- PdS2Br6 [P-1], at a pressure of 4 GPa: TASK calculated lowest direct bandgap 1.130 eV
- Fe2V [I4/mmm]: SevenNet-0 (machine-learned potential) cell volume per atom 11.4 A^3/atom